crystal, symmetry, system, theory, remark, result
orthorhombic Ge5Si3C2, Imm2, -, r2SCAN+SOC, -, DOS within ~0.2 eV of EF 0.077 states/eV per atom
B8 BaO, -, -, hybrid DFT (HSE06), -, unit-cell edge length a 3.782 Å; lattice constant c 6.595 Å
Ag5InSn, C2/c, "neutral Sn-on-In antisite, 28-atom cell", HSEsol, -, DOS within ~0.4 eV of EF 0.231 states/eV per atom
monoclinic Ga2Al2PSb3, Cm, "(010) face, 4.2 Å thick layer", DFT (PBEsol), -, surface energy σ 0.52 J m⁻²
tetragonal W2IrCo, P4/mmm, "neutral iridium-on-tungsten antisite, 32 atoms per supercell, pure elements as reference", optB88-vdW, doubtful: it includes the strain energy of another functional's geometry, defect formation energy -0.17 eV
hexagonal Ga5BN6, P-62m, -, LAK, doubtful: it includes the strain energy of another functional's geometry, excess enthalpy over a mechanical mixture of P-6m2 BN and P-6m2 GaN 133.8 meV/atom
rhombohedral Lu3Te2SeH3, R32, -, PET-OMAD-S (machine-learned potential), -, V/N 16.9 Å³/atom
monoclinic Zr2S3Te, C2/m, "substitutional antimony impurity at the sulfur site (site 2 of 3), 1 in every 18 substituted", r2SCAN+rVV10, -, substitutional energy 3.04 eV